formula & space group & functional & shear modulus [GPa] & Young's modulus [GPa] \\
\hline
Ni$_5$O$_8$ & R$\bar{3}$m & r2SCAN & 73 & 186 \\
AgCd2AlS4 & I-42m & r2SCAN & 19 & 52 \\
Zr2AuZn16 & R3m & r2SCAN & 66 & 166 \\
Cu7Mn11O24 & P1 & r2SCAN & 58 & 156 \\